Computed values

## PtSbAs(001) in P2_13, #198, 15.6 Å film
HSE results
remark: doubtful: it includes the strain energy of another functional's geometry
surface energy σ: 0.99 J m⁻²

## Zr4NbZn5 in P4/mmm, (110) surface, 7.1 Å film
r²SCAN results
surface energy σ: 1.79 J m⁻²

## AgCrTe2(10-10) in R-3m, #166, 3.4 Å film
MS1 results
remark: doubtful: it includes the strain energy of another functional's geometry
surface energy σ: 0.53 J m⁻²

## Ta7Ir6(10-11) in R-3m, #166, 13.4 Å film
HSE03 results
remark: doubtful: it includes the strain energy of another functional's geometry
surface energy σ: 3.01 J m⁻²

## TaPtCuZn in F-43m, (110) surface, 8.7 Å film
HSE results
remark: doubtful: it includes the strain energy of another functional's geometry
surface energy σ: 2.08 J m⁻²

## Rb3AuI2(100) in I4/mmm, #139, 10.2 Å film
PET-MAD-S 1.6+D3(BJ) (machine-learned potential) results
surface energy σ: 0.26 J m⁻²

## La6ZnIn in I4/mmm, (100) surface, 13.2 Å film
SevenNet-l3i5 (machine-learned potential) results
surface energy σ: 0.40 J m⁻²

## WSnS3Se(110) in Imm2, #44, 5.1 Å film
LDA results
remark: doubtful: it includes the strain energy of another functional's geometry
surface energy σ: 0.39 J m⁻²

## In3GaP2Sb2(11-20) in R3m, #160, 8.6 Å film
r²SCAN results
surface energy σ: 0.51 J m⁻²

## CaTa2O6(010) in C2/m, #12, 7.6 Å film
HSE results
surface energy σ: 0.97 J m⁻²

## HfMo2Ga2 in P4/mbm, (101) surface, 10.6 Å film
optB88-vdW results
remark: doubtful: it includes the strain energy of another functional's geometry
surface energy σ: 2.30 J m⁻²

## ScZr4In5(110) in P4/mmm, #123, 8.8 Å film
HSE03 results
remark: doubtful: it includes the strain energy of another functional's geometry
surface energy σ: 1.31 J m⁻²

## BaAgVTe3(001) in P2_1/m, #11, 9.5 Å film
MS1 results
remark: doubtful: it includes the strain energy of another functional's geometry
surface energy σ: 0.32 J m⁻²

## TiPd3(100) in I4/mmm, #139, 5.8 Å film
GGA-PBEsol results
surface energy σ: 2.21 J m⁻²

## Rb2KRhF6(110) in Fm-3m, #225, 12.6 Å film
HSE results
surface energy σ: 0.33 J m⁻²

## WIr2Al(110) in P4/mmm, #123, 6.0 Å film
r2SCAN+SOC results
remark: doubtful: it includes the strain energy of another functional's geometry
surface energy σ: 3.03 J m⁻²

## BaSi2(10-11) in P6/mmm, #191, 11.6 Å film
HSE results
remark: doubtful: it includes the strain energy of another functional's geometry
surface energy σ: 0.34 J m⁻²

## BaMnFeAs2(100) in I-4m2, #119, 3.9 Å film
r²SCAN results
surface energy σ: 0.71 J m⁻²

## Ti4CO(110) in I4_1md, #109, 7.4 Å film
HISS results
remark: doubtful: it includes the strain energy of another functional's geometry
surface energy σ: 2.89 J m⁻²

## YScCS(11-20) in P6_3mc, #186, 5.3 Å film
PET-OMat-S (machine-learned potential) results
surface energy σ: 1.53 J m⁻²

## MgZr4Cu(110) in P4/mmm, #123, 8.8 Å film
r2SCAN+D3(BJ)+SOC results
surface energy σ: 1.93 J m⁻²

## ScRhPtIn(100) in I-4m2, #119, 10.7 Å film
GGA-PBEsol results
surface energy σ: 1.65 J m⁻²

## Ta3Mo in P21/m, (010) surface, 9.2 Å film
BEEF-vdW results
remark: doubtful: it includes the strain energy of another functional's geometry
surface energy σ: 2.64 J m⁻²

## BaBi3(311) in Pm-3m, #221, 9.1 Å film
GGA-PBEsol results
surface energy σ: 0.41 J m⁻²

## Ir6Al2B(111) in Fm-3m, #225, 18.1 Å film
vdW-DF-cx results
remark: doubtful: it includes the strain energy of another functional's geometry
surface energy σ: 2.84 J m⁻²

## TiVMoCo in F-43m, (110) surface, 4.2 Å film
HSE results
remark: doubtful: it includes the strain energy of another functional's geometry
surface energy σ: 2.65 J m⁻²

## corundum-type Ga2O3(0001), 9.0 Å film
rSCAN results
remark: doubtful: it includes the strain energy of another functional's geometry
surface energy σ: 1.27 J m⁻²

## LaSc5Zn4 in P4/mmm, (101) surface, 13.1 Å film
r²SCAN results
surface energy σ: 1.43 J m⁻²

## Ta4MoCr(110) in P4/mmm, #123, 6.7 Å film
r2SCAN+rVV10 results
surface energy σ: 3.13 J m⁻²

## MnGa2O4(110) in C2/m, #12, 14.3 Å film
PET-OMat-S (machine-learned potential) results
remark: not the ground state
surface energy σ: 0.81 J m⁻²

## CdGeO3 perovskite(001), 10.5 Å film
HSEsol+SOC results
remark: doubtful: it includes the strain energy of another functional's geometry
surface energy σ: 1.13 J m⁻²

## Ti2NiAu(110) in P4mm, #99, 4.5 Å film
HISS results
remark: doubtful: it includes the strain energy of another functional's geometry
surface energy σ: 1.73 J m⁻²